near-interfacial V_O center in the Al$_{2}$O$_{3}$ (amorphous)/β-Ga$_{2}$O$_{3}$(-201) stack, 3.1 Å into the amorphous Al2O3 from interface 1 by r2SCAN (remark: one site in one model; one charge is only metastable; the same calculation in HSE06 missed its lab check) → charge transition level (CTL) +1/0 with the β-Ga$_{2}$O$_{3}$ VBM set to zero 3.48 eV